Calculated properties

[ωB97X-D3(BJ)] gas-phase protolysis Ir(acac)(CO)2 + H2O2 → Ir(OOH)(CO)2 + Hacac, Hacac: acetylacetone (enol), acac: acetylacetonate: Δ_rS(298 K, 1 bar) = 28.9 J/(mol K), ΣZPE(products) − ΣZPE(reactants) = 1.8 kJ/mol
[optB88-vdW//r2SCAN+rVV10] amorphous Al₂O₃ film surface with an areal OH density of 7.2/nm², Mo(CO)6 adsorbed on a full inhibitor layer of (dimethylamino)trimethylsilane (bound by SiMe3(NMe2) + H* → SiC3H9* + C2H7N; 2.7 per nm²), 1.11 nm² cell (remark: not checked against measurements; one patch of a glass that a learned potential made; the slab has a lower form): non-dissociative adsorption energy (negative if bound) = -0.83 eV
[ωB97X-D3(BJ)] gaseous GeCl3(NiPr2), name: trichloro(diisopropylamino)germane: Hirshfeld charge of the germanium atom = 0.45 e, least positive Hirshfeld partial charge among the chlorine atoms = -0.15 e, most positive Hirshfeld charge on a single Cl atom = -0.13 e, Hirshfeld charge on the diisopropylamido ligand = -0.05 e
[r2SCAN+rVV10] TiO₂(101) (anatase, initially bare) after HF adsorption to a surface coverage of 2.6 per square nanometer, reaction HF(g) → HF(surface, split or whole), 1.16 nm² cell (remark: not checked against measurements): mean energy change of the reaction on going from zero to this coverage = -1.36 eV, ΔE_r averaged over the coverage interval starting at 1.7 nm⁻² and ending at this coverage = -1.38 eV
[ωB97M-V/C-PCM//B3LYP-D4] cleavage of the Zn–O bond of the Zn(OH)(H₂O)₂–OGa(OH)₂(H₂O) cluster by H₃PO₄ in aqueous solution (model of In, Ga, Zn or Sn oxide, e.g. IGZO or ITO), 3 further explicit waters, etchant at 1 mol/L, a path on which the metal first binds the new group (remark: this method missed its lab check; the change with temperature is unreliable; the metal has fewer neighbors than in many solids, so may react far more easily than its film; the metal may hold too few waters; ωB97M-V's barriers on metals are below measured ones; forms with a further bridge, which can be much lower, were left out): log10 of the Eyring rate constant per bond (s⁻¹) at 80 °C and 1 M etchant = 9.7, log10 of the Eyring rate constant per bond (s⁻¹) at 160 °C and 1 M etchant = 10.2
[LAK on r2SCAN geometries] a-In–Ga–Zn–O with cation ratio In:Ga:Zn = 1:1:2, Ga atom (bonded to 4 O at 1.83 to 1.89 Å) (the higher in coupling of 2 such), defect-free, quenched sample 4 (remark: such values missed their lab check; a learned potential made the glass): ⁷¹Ga quadrupole coupling C_Q (eQV_zz/h) = 13.6 MHz
[HSE06 on r2SCAN geometries] glassy InGaZnO₄, In atom (bonded to 5 O; 3.45 Å from the defect) at an O vacancy (charge 0; the missing O was bonded to 1 Ga and 2 Zn; nearest metals Zn at 1.6 Å, Ga at 1.7 Å, Zn at 1.8 Å, Zn at 2.7 Å and Zn at 3.3 Å) (remark: such values missed their lab check, which had only other elements; a learned potential made the glass): QCC C_Q for In-115 = -161 MHz
[PBE0-D3(BJ)//ωB97X-D3(BJ)] gas-phase conversion of RhCl₃ to Rh(SiH₃)Cl₂ via silylation by SiH₄ with release of HCl (remark: not checked against measurements; a ground state's spin is unsure): Δ_rH(298 K) = -100.0 kJ/mol
[r2SCAN meta-GGA] a-In–Ga–Zn–O with cation ratio In:Ga:Zn = 1:3:2, O atom (bonded to 2 Ga and 1 Zn; 3.44 Å from the defect) at interstitial H (charge -1; as a hydroxyl; nearest metals Ga at 2.3 Å, Zn at 2.5 Å, Ga at 2.8 Å, Zn at 2.8 Å and Ga at 2.9 Å) (remark: not checked against measurements; a learned potential made the glass; metals trap two of the electrons, and in HSE06 such forms are almost never as stable as charge +1; without the cell's charged background, about 0.2 eV higher per unit of positive charge; with the core hole its sign may differ): O 1s binding energy shift without final-state effects, relative to the O average in the defect-free film = -0.20 eV, O 1s BE shift (initial state only, same atom, defective minus pristine) = -0.26 eV
[scalar-relativistic r2SCAN] isolated system of one neutral selenium atom and one neutral rubidium atom, lowest electronic state found, relative to the separate atoms (remark: not checked against measurements): pair interaction energy at an interatomic distance of 2.2 Å = -0.262 eV, pair interaction energy at an interatomic distance of 2.4 Å = -1.546 eV
[r2SCAN-D4/SMD//B3LYP-D4] the aqueous cleavage of the Si-C bond of Si(CH2SiH3)2(OH)-CH2SiH3 (a cluster model of SiC or SiCO) by water, 3 further explicit waters, in pure water, direct path with no adduct (remark: this method missed its lab check): overall free-energy barrier ΔG‡ (25 °C, largest climb from the reactants or any earlier minimum) = 170.9 kJ/mol, common logarithm of the transition-state theory (TST) rate per bond per second in pure water at 25 °C = -17.1
[HSE06 (relaxed in HSE06)] N occupying the oxygen site in amorphous 1:2:1 In-Ga-Zn oxide, at an O site originally bonded to Ga at 1.85 Å, Ga at 1.86 Å, In at 2.22 Å (remark: a learned potential made the glass; not checked against measurements, and a related check on crystals missed; one site in one model; includes a lasting rearrangement of the glass): reaction energy for filling the oxygen vacancy with ½N₂ (charge state 0 → -1, Fermi level at the CBM, negative if favorable) = -0.33 eV, reaction energy for filling the oxygen vacancy with ½N₂ (charge state +2 → -1, Fermi level at the CBM, negative if favorable) = 0.32 eV
[LAK on r2SCAN geometries] a-In–Ga–Zn–O with cation ratio In:Ga:Zn = 10:1:1, In atom (bonded to 5 O at 2.08 to 2.23 Å) (the higher in coupling of 2 such), defect-free, quenched sample 4 (remark: such values missed their lab check, which had only other elements; a learned potential made the glass): QCC C_Q for In-115 = 268 MHz
[r2SCAN meta-GGA] a Si vacancy with added 4 H near the interface of nitrided SiO2 on 4H-SiC(11-20), 2.2 Å into the 4H-SiC from interface 1 (remark: one site in one model; this method missed its lab check): N–H bond length in charge state 0 = 1.013 Å, harmonic N-H stretch wavenumber, charge state 0 = 3535 cm^-1, anharmonic nitrogen-hydrogen stretching wavenumber, charge 0 = 3390 cm^-1, harmonic N–deuterium stretch wavenumber, q = 0 = 2583 cm^-1, anharmonic N-deuterium stretching vibrational frequency in the 0 charge state = 2505 cm^-1
[PBEsol ΔSCF on r2SCAN+rVV10 geometries] hydroxylated MgO(111) substrate with 13.1 × 10¹⁴ bridging OH groups/cm², surface O atom (bonded to H and 3 Mg, and to Hf of the adsorbate; 0.2 Å above the adsorbate-free surface's top heavy atom; one of 2 alike) beside the adsorbed product of the step O-H* + HfCl4 → O-HfCl3* + HCl, coverage 1.09 per nm² (remark: its lab check passed, but had no case like this; the product may have lower forms): BE(O 1s) relative to E_vac of the surface prior to adsorption (single-line experimental calibration) = 534.61 eV, XPS chemical shift of O 1s from the substrate component = 2.25 eV
[transition-state theory on r2SCAN+rVV10] Ru(0001), with a quarter layer of O in hcp hollows (2×2), MoO2Cl2 adsorbed, 1.01 nm² cell (remark: not checked against measurements): Arrhenius parameter E_a of molecular desorption at 250 °C = 2.41 eV, log10 of the attempt frequency for molecular desorption in s⁻¹ at 250 °C = 17.8, log10 of the rate coefficient for molecular desorption in s⁻¹ at 150 °C = -11.0, log10 of the rate coefficient for molecular desorption in s⁻¹ at 250 °C = -5.5, log10 of the rate coefficient for molecular desorption in s⁻¹ at 350 °C = -1.7, log10 of the rate coefficient for molecular desorption in s⁻¹ at 450 °C = 0.9
[PBE0-D3(BJ)//ωB97X-D3(BJ)] gas-phase dissociative ionization e⁻ + n-C3F7OCF=CF2 → CF2OCFCF2⁺ + C2F5 + 2 e⁻, parent molecule: perfluoro(propyl vinyl ether): reaction threshold energy from thermochemistry at 0 K = 11.56 eV
[r2SCAN+rVV10] amorphous AlOF, reaction Al* + F* + SiCl4(g) → AlCl* + SiFCl3(g) at a top Al atom (originally bonded to 4 F and 2 O), in a rebuilt form of the surface, 1.39 nm² cell (remark: not checked against measurements; one site of one small amorphous model): energy of reaction for ligand uptake = -0.31 eV
[HSE06 (relaxed in HSE06)] F-for-O substitution in amorphous In-Zn oxide with 1 In to every 5 Zn, Fermi level at the conduction band minimum, against ½F2 and ½O2 (remark: a learned potential made the glass; not checked against measurements): site-to-site standard deviation of the formation energy in charge state +1 = 0.34 eV
[scalar-relativistic ωB97M-V] isolated system of one neutral lithium atom and one neutral platinum atom, lowest electronic state found, head-on collision, by centre-of-mass energy (remark: not checked against measurements): minimum interatomic separation R_min in a collision at 300 eV = 0.539 Å, minimum interatomic separation R_min in a collision at 1000 eV = 0.3553 Å, minimum interatomic separation R_min in a collision at 3000 eV = 0.2226 Å
[HSE06 on r2SCAN+rVV10 geometries] magnesium-substituted bulk Al₀.₆₇Sc₀.₃₃N in the graphite-like hexagonal phase (sheets held planar, 6.25% of cations substituted, compensated by removing 2.08% of the nitrogen), stress-free, one quasi-random Al29Sc16Mg3N47 cell (remark: not checked against measurements): total energy relative to the wurtzite structure = 61.3 meV per formula unit
[transition-state theory on RPBE//r2SCAN+rVV10] H-precovered Si₀.₇₅Ge₀.₂₅(001)-(2×1), reaction site excepted, under −1.0% epitaxial strain to match Si, reaction SiHCl3(g) → SiHCl2* + Cl* (dissociative adsorption) at the two atoms of one dimer (bare Ge and bare Ge), 2.36 nm² cell (remark: r2SCAN+rVV10 missed its lab check on barriers; one random arrangement of the alloy): log rate (base 10, s⁻¹ per free site) with the gas at 1 Torr as the initial state, at 400 °C = -4.9, log rate (base 10, s⁻¹ per free site) with the gas at 1 Torr as the initial state, at 600 °C = -3.5, log rate (base 10, s⁻¹ per free site) with the gas at 1 Torr as the initial state, at 800 °C = -2.5, log rate (base 10, s⁻¹ per free site) with the gas at 1 Torr as the initial state, at 1000 °C = -1.9
[r2SCAN+rVV10] Cu₂O(100) model of the Cu native oxide, with 5.6 bridging OH sites per nm², reaction O-[C4H12NSi]* + Hf(NMe2)4 → O-Hf(NMe2)3* + [C4H12NSi]NMe2 (Hf(NMe2)4 = tetrakis(dimethylamido)hafnium) at a full inhibitor layer of bis(dimethylamino)dimethylsilane (bound by SiMe2(NMe2)2 + H* → SiC4H12N* + C2H7N; 1.4 per nm²), 1.43 nm² cell (remark: not checked against measurements; other bonds change too): final-state energy with products adsorbed, relative to reactants at infinite separation = -0.26 eV, overall reaction energy, separated reactants to separated products = -0.52 eV
[r2SCAN-D4//ωB97X-D3(BJ)] gas-phase ion-pair formation e⁻ + BCl(OtBu) → B(OtBu)⁺ (as loosely held pieces) + Cl⁻ + e⁻ (remark: not checked against measurements): reaction threshold energy from thermochemistry at 0 K = 7.73 eV